First-principles data

With RPBE, we obtain for Sn at the Σ5 (210)[001] symmetric tilt grain boundary in bcc W (GB solute coverage = 1.11 atoms nm⁻²) (remark: the same calculation in r2SCAN missed its lab check) a segregation energy from its most stable site in bulk W (negative if bound) (most stable site) of -1.24 eV.